mTASK predicts that Mo12PtGe3 [Pmmm] has a density of states within about 0.4 eV of the Fermi level of 0.469 states/eV per atom.
HSE06 gives Gd substituting for U in Cs2UBr6 [Fm-3m] (1 in 4) (remark: doubtful: it includes the strain energy of another functional's geometry) a substitution energy of -3.14 eV.
PET-OMat-S (machine-learned potential) predicts that trigonal ScTlGeCl$_{6}$ [P312, No. 149] has a shear modulus (Hill average) of 5.51 GPa, a Young's modulus (Hill average) of 14.86 GPa, an elastic constant C11 of 32.38 GPa, an elastic constant C12 of 20.96 GPa, an elastic constant C13 of 11.17 GPa and an elastic constant C33 of 14.55 GPa.
SOGGA predicts that Nb substituting for Ta in TiTa2B4 [Immm] (1 in 10) has a density of states within about 0.4 eV of the Fermi level of 0.194 states/eV per atom.
PET-OMat-S (machine-learned potential) predicts that Zr substituting for Hf in HfCuSn [P4/nmm] (1 in 8) has a substitution energy of -0.43 eV.
HSE06 predicts that a Rh-on-Ir substitution ($\mathrm{Rh_{Ir}}$) in hexagonal Zr$_{5}$Ir$_{3}$ [P6$_{3}$/mcm, No. 193] (1 of 12 replaced) has a density of states within about 0.4 eV of the Fermi level of 0.717 states/eV per atom.
PET-OMat-S (machine-learned potential) gives tetragonal SrRh$_{2}$Ga$_{2}$ (100) [I4/mmm, No. 139] (4.3 Å thick) a surface energy of 1.18 J/m².
r2SCAN gives Bi substituting for W in scheelite-type BaWO4 [I41/a] (1 in 4) a net spin moment of the cell of 1 μB and a largest spin moment on one atom of 0.285 μB.
BEEF-vdW gives tetragonal TiPd$_{3}$Zn$_{2}$ (110) [P4/mmm, No. 123] (8.1 Å thick) a net magnetic moment of 0.15 μB per atom.
HSE06 gives a neutral Te vacancy defect ($\mathrm{Vac_{Te}}$) in monoclinic ordered InTe$_{0.25}$S$_{0.75}$ [Pm, No. 6] (32-atom simulation cell) a calculated widest gap near the Fermi level of 1.710 eV and a calculated gap between filled and empty levels of 1.710 eV.
PET-MAD-S 1.6 (machine-learned potential) gives tetragonal BaPd$_{2}$Au$_{4}$ (101) [I4/mmm, No. 139] (12.9 Å thick) a surface energy of 1.01 J/m².
r2SCAN predicts that a neutral Sr-on-Ba antisite ($\mathrm{Sr_{Ba}}$) in monoclinic BaSr$_{2}$Mg [C2/m, No. 12] (relative to the pure elements, supercell of 32 atoms) has a formation energy of 0.07 eV.
r2SCAN gives rhombohedral V$_{2}$GaC [R-3m, No. 166] a formation energy of -0.54 eV per atom.
WC gives a Mg-on-Ag substitution ($\mathrm{Mg_{Ag}}$) in a sheet of AgAuCl$_{4}$ (silver tetrachloroaurate) (1 of 6 replaced) a work function of 5.99 eV.
HLE17 gives a Mn-on-Ru substitution ($\mathrm{Mn_{Ru}}$) in cubic RuPd$_{7}$ [Fm-3m, No. 225] (1 of 4 replaced) a density of states within about 0.4 eV of the Fermi level of 1.052 states/eV per atom, a spin polarisation near the Fermi level of -37.20 % and a largest spin moment on one atom of 4.389 μB.
PBEsol predicts that a Pb-on-Sr substitution ($\mathrm{Pb_{Sr}}$) in infinite-layer SrCuO$_{2}$ (1 of 8 replaced) has a density of states within about 0.4 eV of the Fermi level of 0.266 states/eV per atom.
PET-MAD-S 1.6 (machine-learned potential) predicts that tetragonal TaMo$_{8}$ (110) [I4/mmm, No. 139] (6.7 Å thick) has a surface energy of 3.00 J/m².
PBEsol predicts that orthorhombic ordered Ba$_{1.5}$Sr$_{0.5}$Zn$_{4}$AlSn$_{3}$ [Fmm2, No. 42] has a formation energy of -0.39 eV per atom.
r2SCAN+SOC predicts that a neutral interstitial N atom ($\mathrm{N_{i}}$) in tetragonal CaLa$_{2}$Zn [P4/mmm, No. 123] (32-atom simulation cell) has a density of states within about 0.4 eV of the Fermi level of 1.016 states/eV per atom.
r2SCAN predicts that tetragonal FeSb$_{2}$O$_{6}$ [P4$_{2}$/mnm, No. 136] has a volume of 11.5 Å³ per atom.
EV93 gives a neutral N vacancy defect ($\mathrm{Va_{N}}$) (next to 2 V and 4 W) in orthorhombic VW$_{3}$N$_{4}$ [Pmm2, No. 25] (32-atom simulation cell) a density of states within about 0.4 eV of the Fermi level of 0.437 states/eV per atom.
GAM gives a Zr-on-W substitution ($\mathrm{Zr_{W}}$) in trigonal TiWP$_{2}$ [P-3m1, No. 164] (1 of 9 replaced) (remark: doubtful: it relaxed to a cell whose proportions differ from the given one's by over 8%) a substitution energy of -0.01 eV.
LDA gives B19 WIr (001) [Pmma, No. 51] (4.8 Å thick) a calculated band gap of 0.00 eV.
r2SCAN gives the (110) surface of Ti2NbC2N [I4mm] (13.0 Å film) a work function of 3.54 eV.
HSE06 gives a Cl-on-S substitution ($\mathrm{Cl_{S}}$) (site 5 of 6) in triclinic Zn$_{7}$S$_{6}$Te [P1, No. 1] (1 of 12 replaced) a calculated widest gap near the Fermi level of 1.703 eV and a calculated gap between filled and empty levels of 0.000 eV.
r2SCAN predicts that a Ga-on-Sn substitution ($\mathrm{Ga_{Sn}}$) in trigonal InSnSb [P3m1, No. 156] (dopant: Ga, 11.1%) has a lattice constant a of 4.323 Å, a lattice constant c of 5.442 Å, a mean distance from the doped site to its 6 nearest neighbours of 2.875 Å and a change in volume per atom of -0.610 %.
PET-OMat-S (machine-learned potential) predicts that trigonal ordered K$_{1.5}$Na$_{1.5}$Bi (11-20) [P3m1, No. 156] (5.6 Å thick) has a surface energy of 0.19 J/m².
PBEsol gives rhombohedral CaY$_{3}$In$_{8}$ [R3m, No. 160] a density of states within about 0.4 eV of the Fermi level of 0.556 states/eV per atom.
r2SCAN+SOC gives a neutral Pd vacancy defect ($\mathrm{Vac_{Pd}}$) (site 4 of 5) in tetragonal MgSc$_{3}$Pd$_{12}$ [P4/mmm, No. 123] (relative to the pure elements, supercell of 32 atoms) (remark: doubtful: it includes the strain energy of another functional's geometry) a formation energy of 1.65 eV.
rev-vdW-DF2 gives tetragonal LaIr$_{2}$B$_{2}$C (100) [I4/mmm, No. 139] (7.7 Å thick) a work function of 4.40 eV.
r2SCAN+SOC predicts that the (101) surface of Zn2In3 [P4/mbm] (12.6 Å film) (remark: doubtful) has a density of states within about 0.2 eV of the Fermi level of 0.407 states/eV per atom.
HSE06 gives orthorhombic ordered Ba$_{0.75}$Ca$_{0.25}$Te$_{0.25}$Se$_{0.75}$ [Amm2, No. 38] a formation energy of -2.16 eV per atom.